Simulation summary

ZnBeSe2 (I-42d), (110) surface
functional: DFT-r2SCAN
surface energy: 0.5 J/m2

AgIn32As7P24(001) (Cmm2, orthorhombic)
functional: r2SCAN+rVV10
surface energy: 1.0 J/m2

BeGa2GeN4(111) (I-42m, tetragonal)
functional: DFT-r2SCAN
remark: may be polar
surface energy: 2.6 J/m2

ErIrSi (Pnma), (101) surface
functional: DFT-r2SCAN
surface energy: 1.4 J/m2

cubic pyrochlore calcium pyrotantalate(111)
functional: DFT-r2SCAN
surface energy: 1.6 J/m2

HgCdTe2(112) (P-4m2, tetragonal)
functional: DFT-r2SCAN
surface energy: 0.2 J/m2

LaPt3Ga2 (P6/mmm), (30-31) surface
functional: DFT-r2SCAN
surface energy: 1.3 J/m2

Bi11SnF36 (C2), (31-2) surface
functional: DFT-r2SCAN
remark: perhaps lowered by a distortion
surface energy: 0.3 J/m2